crystal & functional & remark & result \\
\hline
trigonal Ho2O2Se(01-11) on a rhombohedral NaInSe2(10-11) substrate & r²SCAN+rVV10 & - & work of separation 0.58 J/m²; shortest distance across 2.82 Å; interface dipole 0.52 eV \\
fcc Au(110) deposited on tetragonal CdAs2(110) & r²SCAN+rVV10 with HSE06 band edges & this method failed a lab check: a barrier's change between two metals on one substrate & electron barrier 0.29 eV; hole barrier 0.62 eV \\
tetragonal ZrSiSe(001) deposited on monoclinic ZnWO4(110) & r²SCAN+rVV10 with HSE06 band edges & this method failed a lab check: a barrier's change between two metals on one substrate & electron barrier 0.25 eV; hole barrier 4.10 eV \\
cubic CaF2(110) on a rutile RuO2(100) substrate & r²SCAN+rVV10 & an idealized interface; this method failed its lab check & inverse interface capacitance with frozen ions 8.0 m²/F; added equivalent oxide thickness with frozen ions 2.8 Å \\
P-3m1 Ag2F(01-11) on F-43m InSb(110) & r²SCAN+rVV10 & this method failed a lab check: work of separation & work of separation 1.25 J/m² \\
monoclinic Nb2O5(100) on a cubic Ir(111) substrate & r²SCAN+rVV10 & this method missed its lab check & electronic permittivity of the film along the normal 5.79 \\
Pb(111) on top of Ti-terminated 211 MAX-structured Ti2SC(0001) & r²SCAN+rVV10 & - & work of separation 2.75 J/m²; work of adhesion (at most twice the metal's surface energy) 0.93 J/m²; contact angle 0 degrees; spacing 2.41 Å \\
tetragonal TiAl(110) deposited on orthorhombic PbZrO3(100) & r²SCAN+rVV10 with HSE06 band edges & this method failed a lab check: a barrier's change between two metals on one substrate & electron barrier 1.66 eV; hole barrier 1.87 eV \\